First-principles data

Ru(EtCp)2 adsorbed on bare β-Mo2N(001), 0.69 intact molecules per nm² by vdW-DF2 (remark: partly dissociated, with a bond stretched by over 18%; the surface is metastable, as it has a lower form) -> shortest bond from adsorbate Ru to surface Mo 2.76 Å